We ran DFT-LDA on orthorhombic SZO [Pnma, #62] (uniaxial strain ε = +2.4% along [100]) and found that its theoretical band-gap energy is 3.56 eV. When K3AuSn4 [Pmmn, #59] is calculated with GGA-PBEsol, the theoretical band-gap energy is 0.41 eV. We ran HSE on Ba5SrLa2Zn8 [I4/mmm, #139] and found that its theoretical band-gap energy is 0.00 eV. When Pd5Ni [C2/m, #12] is calculated with HSE (remark: doubtful: the cell isn't fully relaxed), the theoretical band-gap energy is 0.00 eV. When Li3SeH [Pm-3m] (+1% biaxial strain in the (111) plane, other dimensions held) is calculated with HSE, the theoretical band-gap energy is 4.42 eV. When BaAg2C2O6 [P-3, #147] (in the PbAg2C2O6 lattice) is calculated with MGGAC, the theoretical band-gap energy is 3.04 eV. We ran OFR2 on HfRu3C [Pm-3m] (+1.6% biaxial strain in the (110) plane) and found that its theoretical band-gap energy is 0.00 eV. When Ga5AlP2As4 [Pmm2, #25] is calculated with HSE06@PBE, the theoretical band-gap energy is 1.92 eV.